First-principles data

Formula  Space group  Case  Method  Remark  Result
Ta₂Ge(1 0 1)  I4/mcm, tetragonal  10.0 Å thin film  DFT-PBEsol  -  E_surf 2.34 J m⁻²
Ti2MoCu  P4/mmm  (110) surface, 6.7 Å film  DFT-PBEsol  -  work function Φ 4.48 eV
Sc₄Pt₂CuZn  -  (112̄0) surface slab, approximately 9 Å thick, {110} in cubic notation, with nickel replacing the outermost copper  WC  -  theoretical VBM–CBM gap 0.00 eV
CaPt5Sb  P-1  Sn substituting for Sb, 1 in 6  DFT-PBEsol  doubtful: the cells may differ in a second way, such as a distortion that only some of them made, so their differences needn't come from the stated change  near-Fermi-level density of states (DOS, window half-width ≈ 0.4 eV) 0.630 states/eV per atom
ZnCd₇S₈  Cm, monoclinic  -  MACE-MPA-0 (machine-learned potential)  -  mixing energy relative to ZnS and CdS in the P63mc structure 9.292 meV/atom
Be₂HgZnS₄(0 1 0)  Cm, monoclinic  9.2 Å thin film  HSEsol  -  EA 3.40 eV
BaPdO3  C2/m  -  DFT-PBEsol  doubtful  electron band mass 1.06 mₑ
Sb2SSeTe  C2/m  sheet, 1 layer  r2SCAN+D3(BJ)  -  theoretical minimum direct band gap 0.834 eV
Sr3Pd4Bi2Sb2  P-3m1  In substituting for Bi, 1 in 8  HSEsol  -  near-Fermi-level density of states (DOS, window half-width ≈ 0.4 eV) 0.257 states/eV per atom
Sr₂Pd₃AuSnGe₃  Cm, monoclinic  -  hybrid DFT (HSE06)  doubtful: it includes the strain energy of another functional's geometry  mixing energy relative to Sr₂Pd₄SnGe₃ and Sr₂Au₄SnGe₃ in the P4̄m2 structure -0.030 meV/atom
Sr₆Pt₂Au(101̄1)  P3̄1m, trigonal  9.5 Å thin film  hybrid DFT (HSE06)  -  near-Fermi-level density of states (DOS, window half-width ≈ 0.2 eV) 0.477 states/eV per atom
HfNi₂ZnAl₄  I4/mmm, tetragonal  tantalum dopant on a hafnium site, 1 out of 4  hybrid DFT (HSE06)  -  substitutional energy 0.33 eV
Sb₃O₄Cl  P2/c, monoclinic  neutral chlorine vacancy, supercell size: 32 atoms  DFT (LDA)  -  total spin magnetic moment of the cell 1 μ_B; maximum local spin moment 0.383 μ_B
MoTlOCl₄  C2, monoclinic  -  r2SCAN+rVV10  doubtful  electron band mass 4.16 mₑ
Cd₅Hg₂Te₇  Cm, monoclinic  neutral antisite mercury on the tellurium sublattice (site 6 of 7), 42-atom supercell, referenced to the pure elements  r2SCAN+D3(BJ)-ATM  doubtful: it includes the strain energy of another functional's geometry  defect formation energy 3.02 eV
Ru₃Pt₅  P4/mmm, tetragonal  -  vdW-DF2  -  theoretical VBM–CBM gap 0.00 eV
Rb₂ReBr₆(1 1 1)  Fm3̄m, cubic  12.1 Å thin film  DFT (LDA)  not the ground state  magnetic moment per atom 0.33 Bohr magnetons per atom
Cd₂SSe  Pmm2, orthorhombic  neutral selenium vacancy (site 1 of 3), supercell size: 32 atoms  GW (G0W0@HSE06)  -  theoretical largest energy gap near the Fermi level 2.369 eV; theoretical energy of the lowest unoccupied state relative to the highest occupied state 2.369 eV
TiRh₂Sn  I4/mmm, tetragonal  neutral rhodium vacancy, 32-atom supercell, referenced to the pure elements  SOGGA11  doubtful: it includes the strain energy of another functional's geometry  defect formation energy 1.08 eV
La5In2As  I4/mcm  Ge substituting for As, 1 in 4  r2SCAN+SOC  -  near-Fermi-level density of states (DOS, window half-width ≈ 0.4 eV) 0.869 states/eV per atom
Ga4AsBi3  P-43m  neutral As vacancy, 32-atom cell  DFT-PBEsol  -  near-Fermi-level density of states (DOS, window half-width ≈ 0.4 eV) 0.382 states/eV per atom
Mg₃RhCu₂  P3̄m1, trigonal  neutral interstitial oxygen, supercell size: 36 atoms  DFT (r2SCAN)  -  maximum host-atom displacement 0.395 Å
Ba2Ir3O9  I23  Rb substituting for Ba, 1 in 4  optPBE-vdW  -  near-Fermi-level density of states (DOS, window half-width ≈ 0.4 eV) 0.609 states/eV per atom
Pb3SSe2  C2/c  Cl substituting for S, 1 in 6  DFT (r2SCAN)  doubtful  substitutional energy -0.27 eV
LuCoH₃(1 0 0)  Cmcm, orthorhombic  5.3 Å thin film  DFT (r2SCAN)  -  magnetic moment per atom 0.28 Bohr magnetons per atom
Sc₃In₂AlN₆  P2/m, monoclinic  neutral indium vacancy, supercell size: 24 atoms  DFT (r2SCAN)  doubtful: the moment doesn't fit the electron count, so bands are partly filled on this k-mesh  total spin magnetic moment of the cell 2.881 μ_B; maximum local spin moment 0.486 μ_B
Ba₃Sc₂Bi₄(0 1 0)  C2/m, monoclinic  4.9 Å thin film  DFT-PBEsol  -  valence band maximum below the vacuum level 3.65 eV
FeCo₅Al₆  Cmmm, orthorhombic  -  DFT-PBEsol  -  Debye temperature from elastic constants 681.3 K
TiRhCuSn  F-43m  (110) surface, 8.8 Å film  r2SCAN+SOC  -  work function Φ 4.43 eV
Pt₄SeS₃  Pm3̄m, cubic  -  DFT (r2SCAN)  -  Debye temperature from elastic constants 240.5 K
barium orthosilicate(0 1 0)  P2₁/m, monoclinic  11.4 Å thin film  DFT (r2SCAN)  -  valence band maximum below the vacuum level 5.38 eV
CsRh₂As₂(1 0 1)  I4/mmm, tetragonal  7.7 Å thin film  DFT (LDA)  -  near-Fermi-level density of states (DOS, window half-width ≈ 0.2 eV) 0.746 states/eV per atom